| Compound | Symmetry | Functional | Shear modulus [GPa] | Young's modulus [GPa] | Negative ratio of transverse to axial strain | Volumetric mass density [g cm⁻³] | Hydrostatic bulk modulus [GPa] | Universal anisotropy index A^U |
|---|---|---|---|---|---|---|---|---|
| Ca2CuAu2 | Immm | r2SCAN meta-GGA | 19.8 | 54.0 | 0.36 | 8.05 | 65.5 | 3.2 |
| SnSiF6 | C2/c | r2SCAN meta-GGA | 20.5 | 49.4 | 0.20 | 4.24 | 27.1 | 1.9 |
| W3FeB4 | Pmm2 | r2SCAN meta-GGA | 199 | 495 | 0.24 | 13.6 | 322 | 0.11 |
| La8PtSe4S3 | R-3m | r2SCAN+rVV10 | 38.7 | 99.3 | 0.28 | 6.58 | 76.5 | 1.3 |